DFT results

formula & symmetry & method & result \\
\hline
CoInPaS$_{3}$ & No. 63 & r²SCAN & Co-site μ$_{spin}$ magnitude (incl. SOC) 1.67 Bohr magnetons; Pa-site μ$_{spin}$ magnitude (incl. SOC) 0.48 Bohr magnetons; total spin magnetization with SOC 1.02 μB per formula unit \\
Hf2CoRu5B2 & P4/mbm & r²SCAN & Co-site μ$_{spin}$ magnitude (incl. SOC) 2.24 Bohr magnetons; total spin magnetization with SOC 3.16 μB per formula unit \\
FeGa2SnO6 & P1 & r2SCAN+U & Fe-site μ$_{spin}$ magnitude (incl. SOC) 3.41 Bohr magnetons; total spin magnetization with SOC 4.00 μB per formula unit \\
Ta$_{2}$WCo$_{9}$ & No. 123 & r²SCAN & Ta-site μ$_{spin}$ magnitude (incl. SOC) 0.25 Bohr magnetons; W-site μ$_{spin}$ magnitude (incl. SOC) 0.27 Bohr magnetons; total spin magnetization with SOC 4.63 μB per formula unit \\
GdCuTeS & P21/c & r²SCAN & Gd-site μ$_{spin}$ magnitude (incl. SOC) 6.96 Bohr magnetons \\
MgPuI$_{6}$ & No. 162 & r2SCAN+rVV10 & Pu-site μ$_{spin}$ magnitude (incl. SOC) 4.10 Bohr magnetons \\
Pb$_{3}$Fe$_{2}$(PO$_{4}$)$_{4}$ & No. 14 & r2SCAN+U & Fe-site μ$_{spin}$ magnitude (incl. SOC) 4.07 Bohr magnetons \\
UCoGe & No. 62 & r²SCAN & U-site μ$_{spin}$ magnitude (incl. SOC) 1.87 Bohr magnetons; Co-site μ$_{spin}$ magnitude (incl. SOC) 1.33 Bohr magnetons; total spin magnetization with SOC 1.03 μB per formula unit \\
MgHf$_{2}$Co$_{2}$ & No. 127 & r²SCAN & Co-site μ$_{spin}$ magnitude (incl. SOC) 0.91 Bohr magnetons \\
Hf$_{2}$CoPdCu$_{2}$Al$_{2}$ & No. 115 & r²SCAN & Co-site μ$_{spin}$ magnitude (incl. SOC) 1.46 Bohr magnetons \\
AcMo(BO$_{3}$)$_{2}$ & No. 148 & r2SCAN+U & Mo-site μ$_{spin}$ magnitude (incl. SOC) 1.81 Bohr magnetons; total spin magnetization with SOC 3.00 μB per formula unit \\
HfFeRhSn & No. 216 & r²SCAN & Fe-site μ$_{spin}$ magnitude (incl. SOC) 2.09 Bohr magnetons \\
WNi$_{5}$Rh$_{2}$ & No. 12 & r²SCAN & Rh-site μ$_{spin}$ magnitude (incl. SOC) 0.33 Bohr magnetons \\
Tl$_{3}$CrSe$_{3}$ & No. 11 & r2SCAN+rVV10 & Cr-site μ$_{spin}$ magnitude (incl. SOC) 2.95 Bohr magnetons \\
Sr$_{2}$FeTeO$_{6}$ & No. 2 & r2SCAN+U & Fe-site μ$_{spin}$ magnitude (incl. SOC) 3.40 Bohr magnetons \\
Na2PbPuF8 & Pmmm & r²SCAN & Pu-site μ$_{spin}$ magnitude (incl. SOC) 3.40 Bohr magnetons; total spin magnetization with SOC 3.85 μB per formula unit \\
WNiIr$_{2}$ & No. 139 & r²SCAN & Ni-site μ$_{spin}$ magnitude (incl. SOC) 0.00 Bohr magnetons; total spin magnetization with SOC 0.00 μB per formula unit \\
NaPuS2 & R-3m & r²SCAN & Pu-site μ$_{spin}$ magnitude (incl. SOC) 4.56 Bohr magnetons; total spin magnetization with SOC 4.85 μB per formula unit \\
Bi$_{2}$CmO$_{4}$Br & No. 123 & r²SCAN & magnitude of the Cm spin magnetic moment with spin-orbit coupling 6.31 Bohr magnetons \\
CoRhIr$_{2}$ & No. 12 & r²SCAN & Co-site μ$_{spin}$ magnitude (incl. SOC) 2.03 Bohr magnetons \\
K$_{3}$U$_{3}$VSe$_{8}$ & No. 166 & r2SCAN+rVV10 & U-site μ$_{spin}$ magnitude (incl. SOC) 2.15 Bohr magnetons; V-site μ$_{spin}$ magnitude (incl. SOC) 2.45 Bohr magnetons; total spin magnetization with SOC 9.67 μB per formula unit \\
LiGaNpCl$_{6}$ & No. 102 & r2SCAN+U & Np-site μ$_{spin}$ magnitude (incl. SOC) 2.75 Bohr magnetons; total spin magnetization with SOC 2.88 μB per formula unit \\
RbFeUS3 & Cmcm & r²SCAN & Fe-site μ$_{spin}$ magnitude (incl. SOC) 2.91 Bohr magnetons; U-site μ$_{spin}$ magnitude (incl. SOC) 1.90 Bohr magnetons; total spin magnetization with SOC 1.10 μB per formula unit \\
Cu$_{2}$NpIrO$_{8}$ & No. 65 & r2SCAN+U & Cu-site μ$_{spin}$ magnitude (incl. SOC) 0.68 Bohr magnetons; Np-site μ$_{spin}$ magnitude (incl. SOC) 0.93 Bohr magnetons; Ir-site μ$_{spin}$ magnitude (incl. SOC) 0.81 Bohr magnetons \\
Na$_{3}$GdAt$_{6}$ & No. 5 & r2SCAN+rVV10 & Gd-site μ$_{spin}$ magnitude (incl. SOC) 6.99 Bohr magnetons; total spin magnetization with SOC 6.99 μB per formula unit \\
Li2CuPtO4 & P2/m & r2SCAN+U & Cu-site μ$_{spin}$ magnitude (incl. SOC) 0.66 Bohr magnetons \\
BiFeO3 & R-3c & r2SCAN+U & Fe-site μ$_{spin}$ magnitude (incl. SOC) 3.94 Bohr magnetons \\
Zr5MnSb2 & I4/mcm & r²SCAN & Mn-site μ$_{spin}$ magnitude (incl. SOC) 3.52 Bohr magnetons \\
Ba$_{2}$CePaO$_{6}$ & No. 225 & r²SCAN & Ce-site μ$_{spin}$ magnitude (incl. SOC) 0.87 Bohr magnetons; total spin magnetization with SOC 0.99 μB per formula unit \\
VWCr$_{2}$ & No. 225 & r²SCAN & V-site μ$_{spin}$ magnitude (incl. SOC) 1.03 Bohr magnetons; W-site μ$_{spin}$ magnitude (incl. SOC) 0.38 Bohr magnetons; Cr-site μ$_{spin}$ magnitude (incl. SOC) 1.12 Bohr magnetons; total spin magnetization with SOC 0.66 μB per formula unit \\
Ba$_{4}$CuRe$_{2}$O$_{12}$ & No. 12 & r²SCAN & Cu-site μ$_{spin}$ magnitude (incl. SOC) 0.69 Bohr magnetons; total spin magnetization with SOC 1.00 μB per formula unit \\
Eu$_{2}$Pt$_{3}$CuSi$_{4}$ & No. 115 & r²SCAN & Eu-site μ$_{spin}$ magnitude (incl. SOC) 6.64 Bohr magnetons \\